Computed values

Within B3PW91, barium hydride chloride in No. 129 is found to have a computed band-gap energy of 4.7 eV.
MgPt4Ni3Pd in No. 42 was studied in HSE06, where its computed band-gap energy equals 0.0 eV.
The (001) surface of BiAlO3 in Pcca (14.7 Å film) was studied in r²SCAN+D4, where its computed band-gap energy equals 2.2 eV.
HfZr2Co3 (10-10) in No. 164 (thickness t = 7.7 Å) was studied in HSE06, where its computed band-gap energy equals 0.0 eV.